First-principles data

Ru in place of Sc at the Σ11 (113)[1-10] symmetric tilt boundary of an L1_2 Al₃Sc bicrystal (substituting for Sc 2.6 Å from the boundary plane, one solute atom per 1.11 nm²) was studied in DFT-r2SCAN (remark: not checked against measurements), where its impurity segregation energy with respect to a substitutional lattice site in bulk Al₃Sc (negative if bound) equals -0.17 eV.